Computed values

At the PBEsol level, H diffusion along the coincidence interface of Mo(110) with Ru(0001) (matched at 15:16 surface cells, rotated by 24.7°, Ru strained by 3% and 0.9%) (remark: the same calculation in r2SCAN missed its lab check; an idealized interface) shows an energy of substitutional H relative to the lowest-energy H configuration there of 1.52 eV and an energy difference between interstitial H and the most stable state of H there of 0.00 eV.